Q: What does r2SCAN+U give for the magnesium iron chromium oxide MgFeCr$_4$O$_8$ (No. 8)?
A: The stiffness coefficient c$_{46}$ is 24.6 GPa.

Task: estimate the r²SCAN result for pentacopper silicide (No. 65).
Answer: stiffness coefficient c$_{11}$ 213 GPa, stiffness coefficient c$_{12}$ 159 GPa, stiffness coefficient c$_{13}$ 121 GPa, stiffness coefficient c$_{22}$ 188 GPa, stiffness coefficient c$_{23}$ 159 GPa and stiffness coefficient c$_{33}$ 211 GPa

Q: What does r²SCAN give for Pd2HfSn (Pmmn)?
A: The stiffness coefficient c$_{44}$ is 31.1 GPa, the stiffness coefficient c$_{55}$ is 13.6 GPa and the stiffness coefficient c$_{66}$ is 60.0 GPa.

Task: estimate the r²SCAN result for SrMg3In2 (C2/m).
Answer: stiffness coefficient c$_{11}$ 50.9 GPa, stiffness coefficient c$_{12}$ 29.5 GPa, stiffness coefficient c$_{13}$ 27.1 GPa, stiffness coefficient c$_{22}$ 62.9 GPa, stiffness coefficient c$_{23}$ 23.7 GPa and stiffness coefficient c$_{33}$ 57.4 GPa

Task: estimate the r²SCAN result for CaMg$_3$SiN$_4$ (No. 88).
Answer: stiffness coefficient c$_{16}$ -0.6 GPa

Task: estimate the r²SCAN result for Be5Te3Se2 (I-4m2).
Answer: stiffness coefficient c$_{11}$ 136 GPa, stiffness coefficient c$_{12}$ 20.1 GPa, stiffness coefficient c$_{13}$ 43.3 GPa, stiffness coefficient c$_{33}$ 110 GPa, stiffness coefficient c$_{44}$ 57.5 GPa and stiffness coefficient c$_{66}$ 35.4 GPa

Q: What does r2SCAN+rVV10 give for ordered Ta$_5$Se$_{0.5}$S$_{1.5}$ (No. 99)?
A: The stiffness coefficient c$_{11}$ is 268 GPa, the stiffness coefficient c$_{12}$ is 143 GPa, the stiffness coefficient c$_{13}$ is 44.4 GPa, the stiffness coefficient c$_{33}$ is 110 GPa, the stiffness coefficient c$_{44}$ is 37.9 GPa and the stiffness coefficient c$_{66}$ is 111 GPa.

Q: What does r²SCAN give for Mn3GaN (Pm-3m)?
A: The stiffness coefficient c$_{11}$ is 220 GPa, the stiffness coefficient c$_{12}$ is 49.6 GPa and the stiffness coefficient c$_{44}$ is 56.5 GPa.

Q: What does r²SCAN give for BaPd2P4 (I4/mmm)?
A: The stiffness coefficient c$_{11}$ is 145 GPa, the stiffness coefficient c$_{12}$ is 74.3 GPa, the stiffness coefficient c$_{13}$ is 73.1 GPa, the stiffness coefficient c$_{33}$ is 138 GPa, the stiffness coefficient c$_{44}$ is 44.3 GPa and the stiffness coefficient c$_{66}$ is 27.0 GPa.

Task: estimate the r²SCAN result for the lead rhenium oxide PbRe$_2$O$_6$ (No. 166).
Answer: stiffness coefficient c$_{11}$ 223 GPa, stiffness coefficient c$_{12}$ 126 GPa, stiffness coefficient c$_{13}$ -10.2 GPa, stiffness coefficient c$_{33}$ 425 GPa, stiffness coefficient c$_{44}$ 49.2 GPa and stiffness coefficient c$_{14}$ 1.9 GPa

Q: What does r²SCAN give for the yttrium nickel phosphide Y$_3$Ni$_7$P$_4$ (No. 12)?
A: The stiffness coefficient c$_{11}$ is 255 GPa, the stiffness coefficient c$_{12}$ is 102 GPa, the stiffness coefficient c$_{13}$ is 78.9 GPa, the stiffness coefficient c$_{22}$ is 266 GPa, the stiffness coefficient c$_{23}$ is 105 GPa and the stiffness coefficient c$_{33}$ is 259 GPa.

Task: estimate the r²SCAN result for the barium indium silicide Ba$_3$In$_2$Si$_2$ (No. 71).
Answer: stiffness coefficient c$_{11}$ 85.4 GPa, stiffness coefficient c$_{12}$ 14.9 GPa, stiffness coefficient c$_{13}$ 18.9 GPa, stiffness coefficient c$_{22}$ 58.0 GPa, stiffness coefficient c$_{23}$ 22.1 GPa and stiffness coefficient c$_{33}$ 67.9 GPa

Task: estimate the r2SCAN+rVV10 result for intermetallic MgBi$_2$ (No. 12).
Answer: stiffness coefficient c$_{46}$ 0.4 GPa

Task: estimate the r²SCAN result for Nb10Si7 (P-31m).
Answer: stiffness coefficient c$_{11}$ 376 GPa, stiffness coefficient c$_{12}$ 120 GPa, stiffness coefficient c$_{13}$ 106 GPa, stiffness coefficient c$_{33}$ 363 GPa, stiffness coefficient c$_{44}$ 96.7 GPa and stiffness coefficient c$_{15}$ 14.6 GPa

Q: What does r²SCAN give for the yttrium rhodium phosphide Y$_2$Rh$_6$P (No. 225)?
A: The stiffness coefficient c$_{11}$ is 272 GPa, the stiffness coefficient c$_{12}$ is 138 GPa and the stiffness coefficient c$_{44}$ is 52.4 GPa.

Q: What does r²SCAN give for MnInZrS3 (Cmcm)?
A: The stiffness coefficient c$_{44}$ is 10.6 GPa, the stiffness coefficient c$_{55}$ is 29.9 GPa and the stiffness coefficient c$_{66}$ is 19.7 GPa.